Computed values

IrO2 in P42/mnm, Ru substituting for Ir, 1 in 8
functional: PET-OMat-S (machine-learned potential)
substitution energy: -0.9 eV

hP12-WB2, Fe atom occupying a W lattice site, 1 of 16 replaced
functional: GGA-PBEsol
substitution energy: 0.9 eV

SrNi2ZnF8 in Cmmm, No. 65, H atom occupying a F lattice site (next to 2 Ni and 1 Zn), 1 of 32 replaced
functional: HSE
substitution energy: 4.3 eV

Ba2FeNbO6 in Fm-3m, Sn substituting for Nb, 1 in 4
functional: HSE
remark: not the ground state; doubtful: it includes the strain energy of another functional's geometry
substitution energy: 6.9 eV

Hf5Si4 in P41212, Sb substituting for Si (site 1 of 2), 1 in 16
functional: r²SCAN
substitution energy: 1.2 eV

GaAl5PAs5 in Pmm2, Sb substituting for P, 1 in 4
functional: r2SCAN+rVV10
substitution energy: 1.0 eV

ZrPdGe in Pnma, No. 62, Sn atom occupying a Ge lattice site, 1 of 8 replaced
functional: OFR2
substitution energy: 0.9 eV

Ni3In2Se2 in R-3m, No. 166, Al atom occupying a Ni lattice site, 1 of 12 replaced
functional: GGA-PBEsol
substitution energy: 0.3 eV

Ga2S2Te in I41md, No. 109, Se atom occupying a Ga lattice site, 1 of 12 replaced
functional: r²SCAN
substitution energy: 3.4 eV

gamma′-TaCo3, Sb atom occupying a Ta lattice site, 1 of 8 replaced
functional: HSE
substitution energy: 1.2 eV

Fe5Ge3 in P63/mcm, No. 193, Ni atom occupying a Fe lattice site (8-fold site), 1 of 20 replaced
functional: PET-OMat-S (machine-learned potential)
substitution energy: 0.0 eV

chalcopyrite MgGeP2, Pd atom occupying a Mg lattice site, 1 of 8 replaced
functional: optB88-vdW
remark: doubtful: it includes the strain energy of another functional's geometry
substitution energy: 1.6 eV

Mg2Ge in P4/nmm, No. 129, Pb atom occupying a Mg lattice site (12-fold site), 1 of 16 replaced
functional: r2SCAN+SOC
substitution energy: 1.4 eV

Sr2Pt4AlSi3 in C222, No. 21, Eu atom occupying a Sr lattice site, 1 of 6 replaced
functional: r²SCAN
substitution energy: -0.5 eV

NaCN4H3O in Pmma, No. 51, B atom occupying a C lattice site, 1 of 4 replaced
functional: MS-B86bl
remark: doubtful: it includes the strain energy of another functional's geometry
substitution energy: 1.2 eV

Mg2Ge2PAs3 in C2, In substituting for Ge, 1 in 8
functional: r²SCAN
substitution energy: 0.4 eV

CaAu4Cd2 in I4/mmm, No. 139, Pd atom occupying an Au lattice site, 1 of 16 replaced
functional: r²SCAN
substitution energy: -0.1 eV

Mg6ZrS8 in I4/mmm, No. 139, Sb atom occupying a S lattice site (6-fold site), 1 of 16 replaced
functional: PET-OMat-S (machine-learned potential)
substitution energy: 4.2 eV

Ag2TeSe4 in Pbam, Sb substituting for Se (2-fold site), 1 in 16
functional: mBEEF
remark: doubtful: it includes the strain energy of another functional's geometry
substitution energy: -0.5 eV

Y4C5 in Pbam, Zr substituting for Y (5-fold site), 1 in 16
functional: MACE-MPA-0 (machine-learned potential)
substitution energy: -0.2 eV

Ta2WSe2Te4 in P3m1, No. 156, As atom occupying a Se lattice site (site 1 of 2), 1 of 8 replaced
functional: rVV10
remark: doubtful: the cells may differ in a second way, such as a distortion that only some of them made, so their differences needn't come from the stated change
substitution energy: 1.0 eV

BaH5O3Br in P4/nmm, No. 129, N atom occupying an O lattice site (1-fold site), 1 of 12 replaced
functional: PBEsol+D3
remark: doubtful: it includes the strain energy of another functional's geometry
substitution energy: 5.0 eV

W3Mo3Pt2 in P4mm, Pd substituting for Pt (next to 4 Mo and 8 W), 1 in 8
functional: rMS-RPBEl
remark: doubtful: it includes the strain energy of another functional's geometry
substitution energy: 0.9 eV

Ni8In2P in P4/mmm, No. 123, S atom occupying a P lattice site, 1 of 4 replaced
functional: GGA-PBEsol
substitution energy: 0.7 eV

KF in Pm-3m, No. 221, Cl atom occupying a F lattice site, 1 of 16 replaced
functional: r²SCAN
substitution energy: 2.2 eV

SiC2N4 in Pn-3m, No. 224, Au atom occupying a Si lattice site, 1 of 8 replaced
functional: GGA-PBEsol
substitution energy: 10.0 eV

TaMnCoGa in F-43m, No. 216, Ni atom occupying a Co lattice site, 1 of 8 replaced
functional: PET-OMat-S (machine-learned potential)
substitution energy: 0.3 eV

chalcopyrite CdSnAs2 in I-42d, Al substituting for Cd, 1 in 8
functional: r²SCAN
remark: doubtful
substitution energy: -0.1 eV

AuAg2Sn in P4/mmm, No. 123, In atom occupying a Sn lattice site, 1 of 8 replaced
functional: OFR2
remark: doubtful: it includes the strain energy of another functional's geometry
substitution energy: -0.3 eV

HfCuSn in P63mc, No. 186, Ti atom occupying a Hf lattice site, 1 of 12 replaced
functional: SevenNet-l3i5 (machine-learned potential)
substitution energy: 0.2 eV

Hf4Ti2Al3C3 in C2/c, B substituting for C (site 2 of 2), 1 in 6
functional: r2SCAN-L
remark: doubtful: it includes the strain energy of another functional's geometry
substitution energy: 1.4 eV

half-Heusler ScRhTe, Co atom occupying a Rh lattice site, 1 of 8 replaced
functional: r²SCAN
substitution energy: 1.3 eV